Computed values

W_Ga+H near the a-SiO$_2$/a-InGaZnO$_4$ interface (model 2), 1.8 Å deep in a-InGaZnO$_4$, measured from interface 1 by HISS (remark: one site in one model; one charge is only metastable; the glass itself may hold the carrier; the passivant doesn't stay bonded at the defect; includes a wider rearrangement of the stack; an unsure charge correction; not checked against measurements) => +4/+3 CTL referenced to the VBM of amorphous InGaZnO$_4$ 3.87 eV